{"formula": "MoS2", "case": "neutral Mo vacancy defect (Vac_Mo) in a sheet, supercell of 36 atoms, under molybdenum-rich conditions", "xc": "PBE", "E_f [eV]": 7.17}
{"formula": "ZrTiSn2S8", "sg": "C2/m", "case": "neutral Sn interstitial, 24-atom cell, from the pure elements", "xc": "MACE-MPA-0 (machine-learned potential)", "E_f [eV]": -0.48}
{"formula": "YSc2N3", "sg": "P4/mmm", "case": "neutral N vacancy (next to 6 Sc), 48-atom cell, from the pure elements", "xc": "r2SCAN+rVV10", "remark": "doubtful: it includes the strain energy of another functional's geometry", "E_f [eV]": 4.05}
{"formula": "InCu7O4", "sg": "P2/m", "case": "neutral O vacancy (3-fold site), 24-atom cell, from the pure elements", "xc": "PBEsol", "remark": "doubtful", "E_f [eV]": 2.35}
{"formula": "monoclinic PtPd3Ge4", "sg": "No. 6", "case": "neutral Ge on the Pt site (Ge_Pt), supercell size: 32 atoms, reference: pure elements", "xc": "PBE", "E_f [eV]": 2.33}
{"formula": "rhombohedral KBiS2", "sg": "No. 166", "case": "neutral Bi on the K site (Bi_K), supercell size: 28 atoms, reference: pure elements", "xc": "PBE", "E_f [eV]": 3.06}
{"formula": "rhombohedral RuRh", "sg": "No. 166", "case": "neutral Ru vacancy defect (Vac_Ru), supercell of 32 atoms, under ruthenium-rich conditions", "xc": "SevenNet-0 (machine-learned potential)", "E_f [eV]": 1.54}
{"formula": "trigonal ordered Si0.5Sn0.5", "sg": "No. 156", "case": "neutral Si on the Sn site (Si_Sn), supercell of 36 atoms, under silicon-rich conditions", "xc": "LDA", "remark": "doubtful: it includes the strain energy of another functional's geometry", "E_f [eV]": 0.61}